mBEEF run on orthorhombic Au4Si (C222_1) finished: density of states within about 0.2 eV of the Fermi level = 0.107 states/eV per atom
HISS run on (11-20) trigonal Sc3HfSn2C2 surface (P3m1), 5.0 Å thick finished: density of states within about 0.2 eV of the Fermi level = 0.217 states/eV per atom
EV93 run on elemental rhodium (Rh), (0001) thin film, about 13 Å thick, with palladium in place of the outermost rhodium finished: density of states within about 0.2 eV of the Fermi level = 1.772 states/eV per atom
hybrid DFT (HSE06) run on ScAu2Al (Fm-3m) finished: density of states within about 0.2 eV of the Fermi level = 0.368 states/eV per atom, mean Fermi velocity = 8.247 10⁵ m/s
DFT-PBEsol run on (110) tetragonal Ti3MoGa2 surface (P4/mmm), 11.3 Å thick finished: density of states within about 0.2 eV of the Fermi level = 0.947 states/eV per atom
DFT (r2SCAN) run on Mo5Ag (P2/m) finished: density of states within about 0.2 eV of the Fermi level = 0.574 states/eV per atom
r²SCAN+SOC run on (110) tetragonal NbRhAu surface (I4mm), 11.9 Å thick finished: density of states within about 0.2 eV of the Fermi level = 0.593 states/eV per atom
r²SCAN+SOC run on GdRuSi (P4/nmm), (100) surface, 4.2 Å film finished: density of states within about 0.2 eV of the Fermi level = 0.911 states/eV per atom, largest spin moment on one atom = 6.874 μB, largest orbital moment on one atom, in size = 0.006 μB
BEEF-vdW run on (11-20) rhombohedral TaMoN surface (R3m), 7.4 Å thick finished: density of states within about 0.2 eV of the Fermi level = 0.634 states/eV per atom
HISS run on (010) monoclinic La3Co2Ge4 surface (C2/m), 8.3 Å thick finished: density of states within about 0.2 eV of the Fermi level = 0.372 states/eV per atom
hybrid DFT (HSE06) run on Y4Ga2N, (001) film, about 15 Å thick (on the ordered crystal's own axes) finished: density of states within about 0.2 eV of the Fermi level = 0.431 states/eV per atom
DFT-PBEsol run on tetragonal NbMo2 (I4/mmm) finished: density of states within about 0.2 eV of the Fermi level = 0.477 states/eV per atom, mean Fermi velocity = 7.793 10⁵ m/s, shear modulus (Hill average) = 105.1 GPa, Young's modulus (Hill average) = 276.4 GPa, elastic constant C11 = 441.5 GPa, elastic constant C12 = 155.0 GPa
BEEF-vdW run on tetragonal ZrTiGe (I4/mmm) finished: density of states within about 0.2 eV of the Fermi level = 0.987 states/eV per atom
BEEF-vdW run on tetragonal CdSn4Te5 (I4/mmm) finished: density of states within about 0.2 eV of the Fermi level = 0.118 states/eV per atom
DFT (r2SCAN) run on (100) tetragonal VCr2Mn surface (I4/mmm), 8.0 Å thick finished: density of states within about 0.2 eV of the Fermi level = 0.960 states/eV per atom
DFT (r2SCAN) run on (100) orthorhombic La3Cu surface (Pnma), 7.0 Å thick finished: density of states within about 0.2 eV of the Fermi level = 1.307 states/eV per atom